Calculated properties

crystal & space group & case & functional & energy of a vacancy of O in a face [eV] \\
\hline
Fe$_{12}$LaO$_{19}$ & P6$_3$/mmc & element: O, face: (1 0 0) & r2SCAN+U & 1.96 \\